{"formula": "zinc-blende SiGe", "case": "H substitutional on Ge (H_Ge), site fraction 1/27", "xc": "r2SCAN meta-GGA", "unit-cell edge length a [Å]": 5.530, "average distance from the impurity site to the 4 nearest atoms [Å]": 2.445, "ΔV/V (per-atom volumes) [%]": -0.798}